Calculated properties

| crystal | system | functional | remark | adsorption energy of the intact molecule, negative when bound [eV] |
|---|---|---|---|---|
| methyl-terminated amorphous SiO₂ with residual OH (2.8 Si-CH₃ and 1.4 OH per nm²), a model of SiOCH | (ethylcyclopentadienyl)(pyrrolyl)ruthenium adsorbed, in-plane cell area 1.45 nm² | ωB97M-V//r2SCAN+rVV10 | not checked against measurements; one patch of a glass that a learned potential made; the slab may have a lower form | -1.08 |
| amorphous Al₂O₃ surface with an OH density of 7.2 nm⁻² | H2 adsorbed on a full inhibitor layer of bis(dimethylamino)dimethylsilane (bound by SiMe2(NMe2)2 + H* → SiC4H12N* + C2H7N; 1.8 per nm²), in-plane cell area 1.11 nm² | HSE06-D3(BJ)//r2SCAN+rVV10 | r2SCAN+rVV10 missed its lab check on layers' densities and losses; one patch of a glass that a learned potential made; the slab has a lower form | -0.10 |